r2SCAN+rVV10 run on RuAl(110) (clean surface), surface Ru atom (bonded to H, 6 Al and 4 Ru, and to 2 Si of the adsorbate; 0.2 Å above the adsorbate-free surface's top heavy atom) beside reacted trisilylamine (split into H4NSi3 (on Al and Ru) and 5 × H (on Ru)), adsorption density 1.00 nm⁻² (remark: other products may be lower) finished: d_max(Ru–Si) to the adsorbate = 2.66 Å